Calculated properties

formula & space group & functional & remark & formation energy [eV/atom] \\
\hline
tantalum niobium oxide TaNb3O8 & Immm & r²SCAN & - & -2.78 \\
magnesium mercury oxide Mg5HgO6 & C2/m & rev-vdW-DF2 & - & -2.44 \\
barium ruthenium zinc phosphide BaRuZnP & P4/nmm & r2SCAN+SOC & doubtful: it includes the strain energy of another functional's geometry & -0.69 \\
potassium gold bromide KAuBr3 & C2/m & GGA-PBEsol & - & -0.95 \\
Pt-Pd-Zn compound Pt3Pd2Zn4 & P-3m1 & GGA-PBEsol & - & -0.49 \\
Pt-Pd-Cu compound Pt8PdCu2 & C2/m & r²SCAN & - & -0.09 \\
BaAgF6 & R-3m & GGA-PBEsol & - & -2.06 \\
vanadium gallium carbide V4GaC3 & P6_3/mmc & r2SCAN+D3(BJ) & - & -0.65 \\
Ag16GeSi & C2/m & GGA-PBEsol & - & 0.04 \\
Ba-Au-Sn compound BaAuSn & P6_3/mmc & MACE-MPA-0 (machine-learned potential) & - & -0.70 \\
rubidium copper gold chloride Rb2CuAuCl6 & I4/mmm & PET-OMat-S (machine-learned potential) & - & -1.25 \\
Ta3NbCo4P4 & Pm & GGA-PBEsol & - & -0.96 \\
lanthanum rhodium phosphide LaRhP & I4_1md & vdW-DF-cx & doubtful: it includes the strain energy of another functional's geometry & -1.28 \\
Fe-Rh-Au-Al compound Fe2Rh3Au3Al4 & I4/mmm & GGA-PBEsol & - & -0.42 \\
Ta-Nb compound Ta2Nb9 & C2/m & MACE-MPA-0 (machine-learned potential) & - & 0.00 \\
K-Zn-Bi compound KZn4Bi3 & R-3m & PET-OMat-S (machine-learned potential) & - & 0.01 \\